Formula; Space group; System; Functional; Result
hexagonal CRe2; P63/mmc, #194; -; r2SCAN+rVV10; volume 11.4 Å³ per atom
orthorhombic lithium magnesium nitride; -; -; r²SCAN; "hole mass in the heaviest direction 4.85 mₑ; holes' distance to the next band at their edge 0.08 eV; electrons' least distance to the next band, among the states near their edge 0.00 eV; holes' least distance to the next band, among the states near their edge 0.00 eV"
hexagonal CGe3Hf5; P63/mcm, #193; -; r2SCAN+rVV10; volume 16.9 Å³ per atom
chalcopyrite magnesium silicon nitride; -; temperature: 300; r2SCAN+rVV10; "lattice thermal conductivity in its best direction at 300 K by the Boltzmann equation in r2SCAN 67.30 W/(m K); mean lattice thermal conductivity with one isotope of each element at 300 K by the Boltzmann equation in r2SCAN 69.27 W/(m K); share of the heat-carrying phonons' scattering that is by four-phonon collisions at 300 K by the Boltzmann equation in r2SCAN 2 %; free path beyond which half of the heat is carried at 300 K by the Boltzmann equation in r2SCAN 125.8 nm"